Calculated properties

Q: What does r2SCAN+rVV10 give for a (112) slab of erbium nickel rhodium antimonide (Er2NiRhSb2) [P-4m2] (spin-unpolarized)?
A: The work function is 3.8 eV.

Q: What does r2SCAN+rVV10 give for lithium strontium sulfide (Li2SrS2) [P-3m1]?
A: The density is 2.72 g/cm³, the energy above competing phases is 20 meV/atom and the cohesive energy is 4.15 eV/atom.

Task: estimate the r2SCAN result for NbVO5 [P212121] (no spin).
Answer: volume 16 Å³/atom

Task: estimate the r2SCAN result for Fe4NiSb4 [I4/m].
Answer: volume 19 Å³/atom

Task: estimate the r2SCAN+rVV10 result for Y3Ge5Br [I-4m2].
Answer: volume 22 Å³/atom

Task: estimate the r2SCAN result for LiCuMgSiO4 [Pc].
Answer: net magnetic moment 0.0 μB/atom

Q: What does r2SCAN give for a (110) slab of TaMo7Ge4Si12 [P4/mmm]?
A: The surface energy is 2.1 J/m2.

Task: estimate the r2SCAN, for its lowest face result for Zr5In4 [P4/mmm].
Answer: surface energy 1.28 J/m² and work function 3.89 eV

In the lab, Al2S3 (P61) shows a formation enthalpy of -172.9 kcal/mol (298 K, combustion microbomb calorimetry).
Task: estimate the HSE06+D3 result for aluminum sulfide (Al2S3) [I41/amd].
Answer: formation energy -1.3 eV/atom

Q: What does r2SCAN+U give for magnesium chromium vanadium oxide (Mg24CrV5O30) [P-1]?
A: The lowest optical vibration at Γ is 143 cm⁻¹ and the highest vibration at Γ, without the longitudinal shift is 654 cm⁻¹.

Q: What does r2SCAN give for a (104) slab of intermetallic Ti3NbTc4 [I4/mmm]?
A: The work function is 4.0 eV.

Q: What does r2SCANh give for NaIn7V7O28(ClO4) [P1]?
A: The computed band gap is 4.6 eV.

Task: estimate the PBEsol result for LiLaAg15Ga8Al7Se32 [P2] (compare: mixture).
Answer: volume in PBEsol 24.47 Å³ per atom and formation energy in PBEsol -0.543 eV per atom

Task: estimate the r2SCAN result for HgZnGe2O6 [C2/c].
Answer: volume 13 Å³/atom

Task: estimate the r2SCAN+D4 result for Sb5Te [C2/m].
Answer: density 6.36 g/cm³, energy above competing phases 57 meV/atom and states at Fermi level 0.19 per eV per atom

Q: What does r2SCAN+U+rVV10 give for palladium vanadium fluoride (PdV2F12) [R-3]?
A: The bulk modulus is 25 GPa.